DFT results

amorphous Si0.71Zn0.29O1.71 was studied in r²SCAN (remark: a learned potential made the glass), where its static dielectric constant equals 5.317. Within r²SCAN, amorphous Zr76Si24 oxynitride with 32% N (remark: a learned potential made the glass) is found to have a static dielectric constant of 22.533.